A substitutional Mg impurity at the Hf site in ordered Hf$_{0.5}$Zr$_{0.5}$O$_{2}$ (Pc) (polar orthorhombic phase, Hf and Zr in alternate (001) planes, charge -2, C1 symmetry, atom: the defect's Mg, with 7 O as neighbours) was studied in HSE06 at r2SCAN's lattice, where its Einstein frequency along the stiffest axis (all other atoms fixed) equals 305 1/cm. The complex formed by an interstitial N atom and a Si antisite on the C site in 4H-silicon carbide (4H polytype, charge +1, C1 symmetry, atom: the defect's Si, with 1 N, 2 C and 3 Si as neighbours) was studied in r²SCAN, where its Einstein frequency along the stiffest axis (all other atoms fixed) equals 607 1/cm, its Einstein wavenumber along the intermediate principal axis (all other atoms fixed) equals 537 1/cm and its Einstein-oscillator wavenumber ν̃_E for one atom vibrating along its axis of smallest force constant in an otherwise rigid lattice equals 352 1/cm. The complex formed by a substitutional O impurity at the N site and a substitutional C impurity at the B site in h-boron nitride (at the measured lattice, charge 0, Cs symmetry, atom: the defect's C, with 2 N as neighbours) was studied in HSE06, where its Einstein frequency along the stiffest axis (all other atoms fixed) equals 926 1/cm. The complex formed by an interstitial H atom and a substitutional Y impurity at the Al site in 2H-aluminum nitride (charge +1, Cs symmetry, atom: the defect's H, with 1 N as neighbours) was studied in r²SCAN, where its Einstein frequency along the stiffest axis (all other atoms fixed) equals 3246 1/cm, its Einstein wavenumber along the intermediate principal axis (all other atoms fixed) equals 979 1/cm and its Einstein-oscillator wavenumber ν̃_E for one atom vibrating along its axis of smallest force constant in an otherwise rigid lattice equals 903 1/cm. Within r²SCAN, the complex formed by an interstitial H atom and a substitutional N impurity at the O site in α-quartz germanium dioxide (charge +1, C1 symmetry, atom: the defect's H, with 1 N as neighbours) is found to have an Einstein frequency along the stiffest axis (all other atoms fixed) of 3140 1/cm, an Einstein wavenumber along the intermediate principal axis (all other atoms fixed) of 1093 1/cm and an Einstein-oscillator wavenumber ν̃_E for one atom vibrating along its axis of smallest force constant in an otherwise rigid lattice of 524 1/cm. The complex formed by a substitutional N impurity at the S site and a substitutional Cl impurity at the S site in molybdenite (molybdenum disulfide) (P6$_{3}$/mmc) (2H polytype, at the measured lattice, charge 0, C3v symmetry, atom: the defect's N, with 3 Mo as neighbours) was studied in r²SCAN, where its Einstein frequency along the stiffest axis (all other atoms fixed) equals 573 1/cm, its Einstein wavenumber along the intermediate principal axis (all other atoms fixed) equals 568 1/cm and its Einstein-oscillator wavenumber ν̃_E for one atom vibrating along its axis of smallest force constant in an otherwise rigid lattice equals 535 1/cm.